With GGA-PBEsol, we obtain for ScAgSi (P-6m2) a volume per atom of 17.0 Å³/atom.
With GGA-PBEsol, we obtain for Mg2Pb3S5 (R-3m) a volume per atom of 22.3 Å³/atom.
Calculations on Ti3RhAl3Sn2 (P-62m) with DFT-LDA yield a volume per atom of 17.1 Å³/atom.
Calculations on Hf3Pt2SSe9 (P3m1) with vdW-DF2 yield a volume per atom of 26.6 Å³/atom.
Calculations on WPtAu (P4/nmm) with HSE06 hybrid DFT yield a volume per atom of 16.1 Å³/atom.
Calculations on Ag2CdGeSe3S (Cm) with PET-MAD-S 1.6+D3(BJ) (machine-learned potential) yield a volume per atom of 25.0 Å³/atom.
Calculations on SiGe7 (P-4m2) with r2SCAN meta-GGA yield a volume per atom of 22.4 Å³/atom.
With HSE12s, we obtain for TiCoSi (P4/nmm) a volume per atom of 12.9 Å³/atom.
Calculations on Ti3Pd (I4/mmm) with OFR2 yield a volume per atom of 15.9 Å³/atom.
With HSE06 hybrid DFT, we obtain for Ag2In2TeSe3 (C2) a volume per atom of 29.7 Å³/atom.
With GGA-PBEsol, we obtain for La2Lu2PSbBi2 (P2/m) a volume per atom of 29.4 Å³/atom.
With r2SCAN meta-GGA, we obtain for Ti2RuZn (P4/mmm) (+2% uniaxial strain along [001]) a volume per atom of 14.9 Å³/atom.